Calculated properties

Crystal & Space group & Case & Functional & Remark & Result & experiment \\
\hline
tetragonal lanthanum monofluoride & I4/mmm & - & DFT-r2SCAN & the magnetic order is undecided & magnetic moment 0.14 Bohr magnetons per atom & - \\
triclinic CuNiF7 & P-1 & compare: mixture & DFT (LDA) & - & LDA equilibrium volume 10.93 Å³/atom; E_form calculated within the LDA -1.467 eV/atom; largest magnetic moment on any atom from DFT-LDA 0.84 Bohr magnetons & - \\
alpha-PbO2-type germanium dioxide & Pbcn & - & DD-RSH-CAM with spin-orbit coupling & - & computed band gap 5.24 eV & GeO2 (rutile, P42/mnm): band gap 4.68 eV \\
monoclinic W3Ge2 & P21/m & - & DFT-r2SCAN & - & magnetic moment 0.00 Bohr magnetons per atom & - \\
AgTaO3 & R-3c & - & DFT-r2SCAN & - & magnetic moment 0.00 Bohr magnetons per atom & - \\
LiMnTe2 & P-3m1 & - & DFT-r2SCAN & - & bulk modulus B_0 37 GPa & - \\
monoclinic BiCo2GaO5 & P21/c & - & r²SCAN+U+rVV10 & - & volume 11.1 Å³/atom & - \\
hexagonal Cr4InGaC2 & P-6m2 & - & DFT-r2SCAN & - & bulk modulus B_0 119 GPa & - \\